Calculated properties

hybrid DFT (HSE06) gives Li substituting for Ga (site 1 of 3) in Zr3Ga5 in Cmcm (1 in 20) a substitution energy E_sub of 0.69 eV.
DFT (PBEsol) gives YPdAu4 in R3m a DOS within ~0.4 eV of E_F of 0.425 states/eV per atom.
DFT (r2SCAN) predicts that the neutral Ni_i defect in La3Pt2NiIn3 in P31m (27 atoms per supercell, pure elements as reference) has a formation enthalpy of 1.22 eV.
DFT (PBEsol) gives Co4Ag4CuRu3 in Cm a computed band gap of 0.00 eV.
DFT (r2SCAN) predicts that Sr6AsPSb2 in Pmm2 has an average volume per atom of 35.1 Å³ per atom.
DFT (r2SCAN) predicts that the Ag_Ni defect in MgNi2 in Fd-3m (on 1 of 16 sublattice sites) has a substitution energy E_sub of 0.82 eV.
WC gives Sr3SeTe2 in C2/m a computed widest DOS gap near the Fermi level E_F of 2.060 eV and a computed HOMO-LUMO gap of 2.060 eV.
DFT (PBEsol) gives the Ni_Al defect in Ti3AlC in R-3m (on 1 of 7 sublattice sites) a DOS within ~0.4 eV of E_F of 0.659 states/eV per atom.
DFT (r2SCAN) gives the (010) surface of Fe2Hf3Si4 in C2/m (3.9 Å film) a work function Φ of 4.34 eV.
rVV10 gives a neutral Zr vacancy (site 2 of 3) in Zr3S4Te2 in P3m1 (36-atom cell, from the pure elements) (remark: doubtful: the cell, or its vacuum, may be too small for this result) a formation enthalpy of 4.57 eV.
DFT (r2SCAN) predicts that Rh2ZnSn4 in R-3m has a cell parameter a of 4.334 angstrom and a lattice parameter c of 26.85 angstrom.
hybrid DFT (HSE06) predicts that RbInW2O8 in P-3m1 has a computed widest DOS gap near the Fermi level E_F of 6.338 eV and a computed HOMO-LUMO gap of 6.338 eV.
optB88-vdW gives the (001) facet of Ta5Mo2 in C2/m (slab thickness = 21.5 Å) a DOS within ~0.2 eV of E_F of 0.868 states/eV per atom.
hybrid DFT (HSE06) gives the Hg_Tl defect (6-fold site) in Nb2Tl5S4Cl9 in Immm (on 1 of 10 sublattice sites) (remark: doubtful: it includes the strain energy of another functional's geometry) a substitution energy E_sub of 2.15 eV.
DFT (r2SCAN) predicts that the (100) facet of Pt4NiGa in Cmmm (slab thickness = 7.8 Å) has a work function Φ of 5.26 eV.
PET-MAD-S 1.6 (machine-learned potential) predicts that the (010) facet of Nb2Sn3 in Cmce (slab thickness = 10.1 Å) has a surface energy γ of 1.31 J/m2.